Computed values

hydroxylated α-cristobalite SiO2(101) (4.9 OH/nm², single silanols), etch step (*O)3TiF + HCl(g) → (*O)2TiClF···*OH (HCl adding across the Ti-O back bond; Ti in place of the reacting Si atom), 1.63 nm² cell
functional: rev-vdW-DF2//r2SCAN+rVV10
remark: not checked against measurements
binding energy of the reactant to the surface (negative if bound): -0.47 eV
reaction energy ΔE_r (product relative to isolated reactants): -0.28 eV
net energy change from non-interacting reactants to product at the preferred site among those tested: -0.65 eV